Computed values

Task: estimate the PBE0-D3(BJ)//ωB97X-D3(BJ) result for ion-pair production in the gas phase (e + CF₂BrI → CF₂I⁺ + Br⁻ + e) (remark: not checked against measurements).
Answer: thermochemical reaction threshold ΔE(0 K) 7.50 eV

Task: estimate the ωB97M-V//ωB97X-D3(BJ) result for the gas-phase dissociative electron attachment e⁻ + HfF(NMe2)2 → Hf(NMe2)2⁻ + F (remark: not checked against measurements).
Answer: thermochemical reaction threshold ΔE(0 K) 6.74 eV

Task: estimate the PBE0-D3(BJ)//ωB97X-D3(BJ) result for CF₂BrCF₂Br → CF₂Br + CF₂Br (gas phase) (parent molecule: 1,2-dibromotetrafluoroethane) (remark: not checked against measurements).
Answer: BDE at 0 K 3.48 eV

Q: What does transition-state theory on ωB97M(2)//PBE0-D3(BJ) give for the gas-phase reaction Hf(tBu)(NMe2)3 → HfH(NMe2)3 + Me2C=CH2 (remark: not checked against measurements)?
A: The base-10 logarithm of the high-pressure limiting rate constant (in s⁻¹) at 200 °C is -3.0, the base-10 logarithm of the high-pressure limiting rate constant (in s⁻¹) at 300 °C is -0.1 and the base-10 logarithm of the high-pressure limiting rate constant (in s⁻¹) at 400 °C is 1.9.

Task: estimate the optB88-vdW//r2SCAN+rVV10 result for the reaction Ru(EtCp)(NC4H4) → Ru(EtCp)* + NC4H4* (Ru(EtCp)(NC4H4) = (ethylcyclopentadienyl)(pyrrolyl)ruthenium) at a full inhibitor layer of butanethiol (bound by BuSH → C4H9S* + ½ H2; 5.7 per nm²) on bare Ru(0001) (1.57 nm² cell) (remark: not checked against measurements; from a constrained structure, not a true saddle; the inhibitors move aside, over an unknown barrier).
Answer: E_TS relative to the separated reactants 5.49 eV, E_a from the adsorbed state 6.17 eV and inhibitor-induced shift in transition-state energy (inhibited minus uninhibited surface, each at its best site) 8.63 eV

Q: What does PBEsol give for the asymmetric 38.8° grain boundary (-8 -11 10)/(16 -5 -2) (Σ95) in L12 Al3Sc (remark: not checked against measurements)?
A: The grain boundary formation energy is 1.15 J/m².

Task: estimate the r2SCAN-D4//ωB97X-D3(BJ) result for the gas-phase ion-pair formation e⁻ + B(CH2Ph)Cl2 → B(CH2Ph)Cl⁺ (rearranged) + Cl⁻ + e⁻ (remark: not checked against measurements).
Answer: thermochemical reaction threshold ΔE(0 K) 7.75 eV

Task: estimate the PBE0-D3(BJ) result for the gas-phase reaction Ba(iPr-amd)2 → Ba(iPr-amd) + iPr-amd (iPr-amd: N,N'-diisopropylacetamidinato) (remark: not checked against measurements).
Answer: bond dissociation enthalpy (BDE) at 298 K 375.1 kJ mol⁻¹ and entropy change of the reaction at 298 K and 1 bar 231 J/(mol K)

Q: What does CCSD(T)//ωB97X-D3(BJ) give for gaseous Zn(SH) (name: (sulfanyl)zinc) (remark: not checked against measurements)?
A: The IE_v is 8.17 eV, the adiabatic IP is 8.12 eV, the EA_v is 1.61 eV, the adiabatic electron affinity E_ea is 1.78 eV and the vertical photodetachment energy of the anion is 2.05 eV.

Q: What does rev-vdW-DF2 give for the reaction Hacac* → acac* + H* on Si-terminated PtSi(011) (axes b < a < c) (Hacac: acetylacetone (enol), acac: acetylacetonate)?
A: The transition-state O–H bond length for the bond being broken is 1.28 Å, the ν_imag of the transition state (magnitude, slab frozen) is 1269 cm⁻¹, the Bader charge on the adsorbate in the transition state (net) is -0.47 e and the zero-point energy contribution to the forward activation barrier is -0.17 eV.

Task: estimate the one-shot HSE06 on r2SCAN+rVV10 orbitals and geometries result for an isolated slab with 8 metal-atom layers built from bulk ferroelectric Pca21 Hf₀.₅Zr₀.₅O₂ in the (011) orientation (polar axis c, Hf and Zr in alternate planes, at -3% biaxial strain, bare, faces named by its polarization as cut) (remark: not checked against measurements).
Answer: bulk energy difference ΔE (equally strained parent crystal minus unstrained monoclinic P21/c) 141.1 meV per cation

Task: estimate the optB88-vdW//rev-vdW-DF2 result for the decomposition of CH₂NH₂* into CHNH₂* and H* over the Mo/Si-terminated (110) facet of MoSi₂ in its tetragonal phase (remark: not checked against measurements).
Answer: surface reaction energy ΔE, each adsorbate in its own cell 0.27 eV

Q: What does RPBE on rescaled r2SCAN geometries give for an extra O atom in amorphous Ru50Ta50 (in one cell, at the highest saddle of the easiest endless path, with nearby atoms Ta 2.00, Ta 2.00, Ta 2.02 Å away, without zero-point energy) (remark: not checked against measurements; for H in metallic glasses such barriers are mostly above the measured ones; a learned potential made the glass)?
A: The permeation activation energy (per atom, referenced to gas-phase triplet O₂) is -1.39 eV and the diffusion activation energy is 1.34 eV.

Q: What does r2SCAN + transition-state theory with r2SCAN vibrations give for the Al vacancy on Al/Cu-terminated θ-CuAl2(101) (surface reconstructed within the as-cleaved cell, lowest-energy structure found) (remark: this method missed its lab check on pure metals' adatoms; its lowest form is Al vacancy plus Al on Cu's site plus Cu on Al's site; this form of the face wouldn't be stable in equilibrium; the path runs obliquely to this direction)?
A: The log10 of the defect diffusion coefficient in cm²/s at 300 °C perpendicular to [1̄1̄1] is -7.4.

Q: What does r2SCAN-D4//ωB97X-D3(BJ) give for the gas-phase dissociative ionization e⁻ + TaCl5(NMe3) → TaCl4(NMe3) + Cl⁺ + 2 e⁻ (remark: not checked against measurements)?
A: The thermochemical reaction threshold ΔE(0 K) is 16.70 eV.

Task: estimate the r2SCAN+rVV10 result for polar orthorhombic (Pca21) ZrO₂ with Y on 6.25% of the cation sites and compensating vacancies on 1.56% of the O sites (on a (001) polar-phase template at -3% epitaxial strain, in its own energetically favored orientation, one Zr₃₀Y₂O₆₃ quasirandom configuration) (remark: not checked against measurements).
Answer: energy relative to the polar o-phase (Pca2_1) film -61.0 meV per formula unit